Calculated properties

When AsH3 adsorbed on bare NiAl(110) (coverage 1.08 per nm², intact) is calculated with RPBE (remark: the same calculation in r2SCAN+rVV10 missed its lab check; at best metastable, as a reacted form is lower in r2SCAN+rVV10), the adsorption energy (negative if bound) is -0.18 eV.

When gas-phase fragmentation of the SiFClBr⁻ anion to SiClBr⁻ and atomic fluorine is calculated with ωB97M-V//ωB97X-D3(BJ) (remark: not checked against measurements), the dissociation energy at 0 K is 6.27 eV.